monoclinic KCN5O2 (#9), -1% biaxial strain in the (001) plane by DFT-r2SCAN -> strain energy 0.508 meV/atom, mean in-plane stress (negative in compression) -0.328 GPa
orthorhombic titanium orthosilicate (#47), -3% biaxial strain in the (001) plane by DFT-PBEsol -> strain energy 39.45 meV/atom, mean in-plane stress (negative in compression) -23.93 GPa
rhombohedral Ag6SeO6 (#148), +1% biaxial strain in the (11-20) plane by DFT-r2SCAN -> strain energy 0.476 meV/atom, mean in-plane stress (negative in compression) 0.679 GPa
rhombohedral Ti3NiS6 (#148), -3% uniaxial strain along [1-100] by PET-OMAD-S (machine-learned potential) -> strain energy 5.923 meV/atom, stress along the uniaxial loading direction (positive for tension) -3.981 GPa